Calculated properties

Calculations on the band of the antisymmetric deformation of CH3 bonded to O (6 modes per cell) at the reacting site before the step O-Hf(OMe)3* → O-HfH(OMe)2* + H2C=O (earlier: Hf(OMe)4 monomer binds at O-H and loses OMe as MeOH) on α-cristobalite SiO2(101) with 4.9 single silanols per nm² (1.6 nm² cell) with r²SCAN+rVV10 (remark: not checked against measurements) yield an infrared intensity (per cell, field normal to the surface) of 9.4 km/mol.